With DD-PBE0 on HSE06 geometries, we obtain for an Y–F defect pair (Y_{Hf}–F_{O}) in polar orthorhombic hafnia in Pca2₁, no. 29 (charge +1, spin 1/2, on the O site with 3 Hf at a mean 2.10 Å, about C1 symmetry, nucleus: O with 3 Hf at 2.09 to 2.17 Å, 2.7 Å from the atom with the most spin) (remark: the electron may be partly the host's own) a ¹⁷O A_iso of -6.83 MHz, an electron–nuclear dipolar coupling constant T for ¹⁷O (A∥ = A_iso + 2T) of -7.98 MHz, an electric quadrupole interaction constant eQV_zz/h of O-17 of 0.88 MHz and a spin-up minus spin-down electron count in the atom's Voronoi cell of 0.045 electrons.